DFT results

With r2SCAN+rVV10 on rescaled rev-vdW-DF2 geometries, we obtain for F-substituted IrSi(011) (Si-terminated, one Si → F, site depth 1.5 Å) (axes b < a < c) (remark: the same calculation in rev-vdW-DF2 missed its lab check on pure metals; metastable, as a structure with a displaced host atom lies over 1 eV lower) a substitution energy of F for Si (F referenced to gas-phase HF minus ½ H2, Si to solid Si) of 4.31 eV and an E_segr from a like site at 4.5 Å depth to this site (negative if exothermic) of -0.12 eV. With r2SCAN+rVV10 on rescaled rev-vdW-DF2 geometries, we obtain for one iridium atom incorporated on the nickel sublattice of NiSi at 4.0 Å below the Ni/Si-terminated (111) face (axes b < a < c) (remark: the same calculation in rev-vdW-DF2 missed its lab check on pure metals) an Ir-on-Ni substitutional formation energy E_form with chemical potentials from the elemental solids (Ni ferromagnetic) of -0.42 eV. Calculations on a substitutional Al impurity at a lattice site 1.2 Å beneath the (110) surface of Cu with RPBE on rescaled rev-vdW-DF2 geometries (remark: the same calculation in rev-vdW-DF2 missed its lab check on pure metals) yield a ΔE_sub (Al from Al(s), Cu to Cu(s)) of -0.70 eV and an E_segr from a like site at 3.7 Å depth to this site (negative if exothermic) of -0.04 eV. Calculations on a substitutional Zn impurity at a lattice site 2.2 Å beneath the (110) surface of W with rev-vdW-DF2 (remark: this method missed its lab check on pure metals) yield a ΔE_sub (Zn from Zn(s), W to W(s)) of 1.22 eV and an E_segr from a like site at 4.4 Å depth to this site (negative if exothermic) of 0.09 eV. With BEEF-vdW on rescaled rev-vdW-DF2 geometries, we obtain for a substitutional Hf impurity at a lattice site 2.3 Å beneath the (111) surface of Pd (remark: the same calculation in rev-vdW-DF2 missed its lab check on pure metals) a ΔE_sub (Hf from Hf(s), Pd to Pd(s)) of -4.37 eV and an E_segr from a like site at 4.5 Å depth to this site (negative if exothermic) of -0.29 eV. With BEEF-vdW on rescaled rev-vdW-DF2 geometries, we obtain for Ta in place of one Rh atom 0.7 Å below the stepped Rh(211) surface (remark: the same calculation in rev-vdW-DF2 missed its lab check on pure metals) a ΔE_sub (Ta from Ta(s), Rh to Rh(s)) of -1.82 eV and an E_segr from a like site at 4.5 Å depth to this site (negative if exothermic) of 0.06 eV. With rev-vdW-DF2, we obtain for Ta-substituted RuAl(100) (Al-terminated, one Al → Ta, site depth 5.8 Å) (remark: this method missed its lab check on pure metals) a ΔE_sub (Ta from Ta(s), Al to Al(s)) of -0.47 eV. With DFT-r2SCAN, we obtain for Al on Ru's site in amorphous Ru50Ti50 (mean over sites) (remark: not checked against measurements; a learned potential made the glass) a substitution energy with bulk Al and bulk Ru as reference states of -0.44 eV.